[DFT (r2SCAN)] low-density a-InGaZnO4 model with ρ = 5.24 g·cm⁻³, In atom (neighbours O at 2.10, 2.11, 2.16 and 2.17 Å; nearest metal In at 3.15 Å; 1.96 Å from the defect) with the most spin in its sphere at an O vacancy (charge +1; the missing O was bonded to 2 In and 1 Ga; nearest metals In at 1.9 Å, In at 2.0 Å, Ga at 2.1 Å, Ga at 2.9 Å and In at 3.5 Å) (remark: a learned potential made the glass; this form is never the stable one in HSE06): site-projected s spin magnetisation (PAW sphere) = 0.079 electrons, p spin population ρ_p inside the atom's PAW sphere = 0.049 electrons, on-site d spin population (PAW sphere) = 0.014 electrons